## a-InGaZnO (In:Ga:Zn = 1:1:4), O atom (bonded to 4 Zn; 3.56 Å from the defect) at an O vacancy holding one H (charge +1; as H on metal; the missing O was bonded to 4 Zn; nearest metals Zn at 2.1 Å, Zn at 2.3 Å, Zn at 2.4 Å, Zn at 2.6 Å and Zn at 3.3 Å)
LAK on r2SCAN geometries results
remark: such values missed their lab check; a learned potential made the glass; includes a lasting rearrangement of the glass
electric quadrupole coupling constant C_Q of the O-17 nucleus: -2.03 MHz

## monoclinic HfO₂, Ni_Hf, charge -1, spin 1/2, about C1 symmetry, nucleus: Ni with 6 O at 1.86 to 2.22 Å, part of the defect and with the most spin
DFT-HSE06 results
remark: transition-metal guests' couplings missed their lab check; the ground state is unsure; much of the isotropic part may be the PAW potential's error; the orbital term is left out, and may be large
⁶¹Ni isotropic hyperfine coupling constant a_iso: 46.2 MHz

## amorphous InGaZnO4 (cooled at 270 K/ps), In atom (bonded to 5 O; 3.52 Å from the defect) at an O vacancy holding two H (charge 0; as two H on metals; the missing O was bonded to 1 In, 1 Ga and 2 Zn; nearest metals Ga at 1.8 Å, Zn at 2.0 Å, In at 2.2 Å, Zn at 2.3 Å and In at 3.6 Å)
LAK on r2SCAN geometries results
remark: such values missed their lab check, which had only other elements; a learned potential made the glass
¹¹⁵In quadrupolar coupling constant C_Q: -118 MHz

## beta-SiC, Y_C, with the pure elements as reservoirs
DFT-HSE06 results
remark: a hybrid suits this metal reservoir poorly; not checked against measurements
defect formation enthalpy with the Fermi energy at midgap: 9.05 eV
stable charge state q at midgap E_F: 2 e
formation energy in the +4 charge state with the Fermi level at the valence band maximum: 5.47 eV
formation energy in the +3 charge state with the Fermi level at the valence band maximum: 5.73 eV
formation energy in the +2 charge state with the Fermi level at the valence band maximum: 6.83 eV
formation energy in the +1 charge state with the Fermi level at the valence band maximum: 8.47 eV

## monoclinic HfO₂, space group P21/c, doped with aluminum (18.8% of cation sites) and containing 4.69% compensating oxygen vacancies, stress-free, one quasi-random Hf26Al6O61 cell
DFT-HSE06 results
remark: not checked against measurements
⟨ε_∞⟩: 4.00

## low quartz (SiO₂), B_Si-Fᵢ, in its lowest form at each charge
DFT-HSE06 results
remark: the supercell may bias an open shell's anisotropy; not checked against measurements
formation enthalpy change ΔH_f of the defect (q = -1, E_F = E_VBM) at -1.5% hydrostatic volumetric strain: 18 meV
formation enthalpy change ΔH_f of the defect (q = -1, E_F = E_VBM) at +1.5% hydrostatic volumetric strain: -19 meV
formation enthalpy change of the defect in charge state -1 with -2% equibiaxial strain in the (001) plane, Fermi energy at the valence-band edge: 31 meV
formation enthalpy change of the defect in charge state -1 with +2% equibiaxial strain in the (001) plane, Fermi energy at the valence-band edge: -54 meV
E_form(ε = -1%) − E_form(ε = 0), uniaxial σ ∥ [100], q = -1, E_F = E_V, lowest-energy orientation: 0 meV
E_form(ε = +1%) − E_form(ε = 0), uniaxial σ ∥ [100], q = -1, E_F = E_V, lowest-energy orientation: -33 meV

## the reaction MoH2(cyclo[CCHCHCHCH])(Cp)* → MoH2(Cp)* + cyclo[CCHCHCHCH]* on Mo(110)
harmonic transition-state theory on RPBE//rev-vdW-DF2 results
log₁₀ of the forward rate constant k_f (s⁻¹) at 200 °C: 4.7
log₁₀ of the forward rate constant k_f (s⁻¹) at 300 °C: 6.1
log₁₀ of the forward rate constant k_f (s⁻¹) at 400 °C: 7.1
common logarithm of the rate constant of the back reaction in s⁻¹ per site, at 300 °C and unit coverages: 5.5

## polar orthorhombic (Pca21) Hf₀.₅Zr₀.₅O₂ with Lu on 18.8% of the cation sites and compensating vacancies on 4.69% of the O sites, stress-free, one quasi-random Hf13Zr13Lu6O61 cell, single domain, axis 1 the long one and 3 along the polarization as counted from fluorite
DFT-HSE06 results
remark: not checked against measurements; the polar phase is strongly distorted
piezoelectric coefficient d33: -0.3 pm/V
piezoelectric coefficient d31: 0.3 pm/V
piezoelectric coefficient d32: -1.4 pm/V
piezoelectric coefficient d15: 2.7 pm/V
piezoelectric coefficient d24: 9.6 pm/V
clamped-film piezoelectric coefficient d33,f along c: -0.68 pm/V

## O-vacancy complex with 2 N in place of 2 neighboring O, near the interface between amorphous SiO₂ and the amorphous InGaZnO₄ beneath it, 1.3 Å into the amorphous InGaZnO4 from interface 1
DFT-r2SCAN results
remark: one site in one model; a metastable level in HSE06; the glass itself may hold the carrier; the same calculation in HSE06 missed its lab check
E(+1/0) − E_V, with E_V of amorphous InGaZnO₄: 0.73 eV

## adlayer of tmm on Ru/Si-terminated CsCl-type RuSi(110), 0.97 nm² cell, tmm: trimethylenemethane
RPBE//rev-vdW-DF2 results
remark: not checked against measurements
average formation energy per adsorbate with respect to CH₄ and H₂ gases, 1.0 adsorbates/nm²: 4.97 eV
average formation energy per adsorbate with respect to CH₄ and H₂ gases, 2.1 adsorbates/nm²: 5.13 eV
average formation energy per adsorbate with respect to CH₄ and H₂ gases, 3.1 adsorbates/nm²: 5.38 eV
average formation energy per adsorbate with respect to CH₄ and H₂ gases, 4.1 adsorbates/nm²: 5.89 eV
average formation energy per adsorbate with respect to CH₄ and H₂ gases, 5.1 adsorbates/nm²: 6.52 eV

## bare Pt(111), one impact of a neutral 14.3 eV Xe atom, incident at 45° from the normal, on a line that passes 1.31 Å from Pt at the top and 1.61 Å from Pt at the top, slab at 0 K
r2SCAN molecular dynamics results
remark: not checked against measurements; one trajectory, not a mean
number of ruptured substrate bonds in the final configuration: 0.00

## clean p(2×2)-reconstructed Ge(100) surface with asymmetric (buckled) dimers after uptake of 4.7 F atoms/nm², removal of one surface atom as GeF(g), 1.28 nm² cell
r2SCAN+rVV10 results
remark: not checked against measurements; an upper bound
energy cost of removal at the easiest site found, with any ligands abstracted from the surface: 4.36 eV

## amorphous Al₂O₃ on an amorphous In₃GaZn₂O₈ substrate, Al atom (bonded to 4 O at 1.72 to 1.84 Å; 2.1 Å from the defect's centre; 1.9 Å into the amorphous Al2O3 from the interface) at an O vacancy (charge 0; 0.1 Å into the amorphous In3GaZn2O8 from the interface) in a stack
HSE06 ΔSCF results
remark: atoms' shifts narrowly missed their lab check; one small model of the interface; not converged with the cell's size; the frozen core made Al's shifts 12% off in test molecules
ΔE_B(Al 2p) relative to the same atom in the defect-free system: 0.49 eV

## single W-for-Co substitution 0.9 Å under the mixed Co–Si termination of CoSi(100)
BEEF-vdW on rescaled rev-vdW-DF2 geometries results
remark: the same calculation in rev-vdW-DF2 missed its lab check on pure metals
energy of segregation from the corresponding site 4.3 Å deep to this site (negative if favorable): -0.81 eV

## Ga₂O₃ in the amorphous state, O atom (bonded to 3 Ga; 1.52 Å from the defect) at interstitial H (charge +1; as a hydroxyl; nearest metals Ga at 2.2 Å, Ga at 2.3 Å, Ga at 2.6 Å, Ga at 2.9 Å and Ga at 2.9 Å)
DFT-r2SCAN results
remark: such values missed their lab check; a learned potential made the glass; includes a lasting rearrangement of the glass
electric quadrupole coupling constant C_Q of the O-17 nucleus: 4.64 MHz
electric field gradient asymmetry parameter: 0.38

## GaAl7N8 (Cm), interstitial Ni, an ordered alloy
G₀W₀@r2SCAN + r2SCAN relaxation energies results
remark: a lower state may be missing; less sure for a partly filled d or f shell; a charge may not be stable; the host's gap may be too narrow; not converged with the cell's size; not checked against measurements
ε(−1/0) − E_v: 5.49 eV
ε(−2/−1) − E_v: 5.42 eV

## amorphous Si₃N₄ substrate covered with NH₂ at 4.3 per nm² and NH at 4.3 per nm², etch step (*N)2(*NH)Si(NH2) + HCl(g) → (*N)2(*NH)SiCl + NH3(g) (HCl replacing NH2), at the Si that starts bonded to N at 1.71, N at 1.71, N at 1.81 and N at 1.85 Å, whose 1.71 Å bond breaks, 1.16 nm² cell
r2SCAN+rVV10 results
remark: its edge-sharing tetrahedra may be unusually reactive; one patch of a glass that a learned potential made; one site of one small amorphous model; the surface is metastable, as it has a lower form
length of the newly formed Si–Cl bond in the product: 2.11 Å

## clean Si(001)-(2×1) apart from the reaction site, reaction PCl2* → PCl* + Cl* (decomposition of an adsorbed fragment; the group's Cl moves to a surface Si atom that is two bonds from its site, and its P atom bonds to a surface Si atom that is two bonds from its site) at the two atoms of one dimer (Si-PCl2 and Si-Cl), 2.36 nm² cell
RPBE//r2SCAN+rVV10 results
remark: not checked against measurements; a bare dimer is flat rather than buckled in some state
net energy change on reaction, ΔE: -0.74 eV
ΔE_r (product at best site found): -1.29 eV

## an isolated pair of neutral Zn and In atoms, lowest electronic state found, the interaction energy over the bare nuclei's repulsion
scalar-relativistic r2SCAN results
remark: not checked against measurements
interatomic screening function at 0.7 Å separation: 0.0225
interatomic screening function at 0.8 Å separation: 0.0158
interatomic screening function at 0.9 Å separation: 0.0113
interatomic screening function at 1 Å separation: 0.00795
interatomic screening function at 1.1 Å separation: 0.00547
interatomic screening function at 1.2 Å separation: 0.00376

## ZnO (hexagonal, P63mc) with 6.25% Hf occupancy on the Zn site (2.6×10²¹ cm⁻³), periodic array of neutral dopants, at the undoped r2SCAN lattice, no spin-orbit coupling
HSE06 on r2SCAN geometries results
remark: not checked against measurements
VBM shift upon doping, with host-core alignment: 0.004 eV
Bloch spectral weight of the VB edge: 69 %
Hf contribution to the valence band maximum: 0.1 %
CBM shift upon doping, with host-core alignment: -0.567 eV
Bloch spectral weight of the CB edge: 97 %
proportion of the CBM wavefunction residing on Hf: 3.4 %

## Ni substituting for Si at the Σ5 (210)[001] symmetric tilt grain boundary in fluorite NiSi2, substituting for Si 2.0 Å from the boundary plane, one antisite atom per 1.30 nm²
DFT-r2SCAN results
remark: not checked against measurements
energy change on moving the solute from a substitutional site in bulk NiSi₂ to the segregation site: 0.15 eV

## MoSi₂ (I4/mmm), randomly distributed O interstitials, 12.2 per 100 lattice sites
DFT-PBEsol results
remark: a cell changed shape, which a film might not allow; not fully relaxed
typical d_NN(O–O): 2.61 Å
typical shortest O–Mo distance for each O atom: 2.11 Å
typical shortest O–Si distance for each O atom: 1.76 Å
typical d_NN(Mo–Mo): 3.10 Å
typical shortest Mo–Si distance for each Mo atom: 2.50 Å
typical d_NN(Si–Si): 2.55 Å

## reaction Rh(acac)3(g) + 12 O2(g) → Rh(s) + 15 CO2(g) + 21/2 H2(g), acac: acetylacetonate
ωB97M-V with measured sublimation enthalpies results
remark: this method missed its lab check
reaction enthalpy ΔH at T = 298 K: -48.54 eV

## gas-phase dissociative ionization e⁻ + AsH(OMe) → As(OMe)⁺ + H + 2 e⁻
r2SCAN-D4//ωB97X-D3(BJ) results
remark: not checked against measurements
0 K thermochemical threshold energy: 10.91 eV